Simulation summary

compound  system  theory  remark  result
amorphous Ga-Zn-O with Ga:Zn = 1:5  Ga atom (bonded to 4 O; 2.95 Å from the defect) at an O vacancy holding two H (charge 0; as two H on metals; the missing O was bonded to 2 Ga and 1 Zn; nearest metals Ga at 1.7 Å, Zn at 1.9 Å, Ga at 2.9 Å, Zn at 3.4 Å and Zn at 3.6 Å)  LAK on r2SCAN geometries  such values missed their lab check; a learned potential made the glass; includes a lasting rearrangement of the glass; the sign means little, as η is near 1  nuclear quadrupole coupling constant C_Q of ⁷¹Ga 15.0 MHz
tetragonal (P42/nmc) Hf0.5Zr0.5O2  clamped to the polar phase's (011) plane at +1% biaxial strain, in its own lowest orientation, one quasi-random Hf16Zr16O64 cell  PBEsol  not checked against measurements  ε∞ (mean) 5.32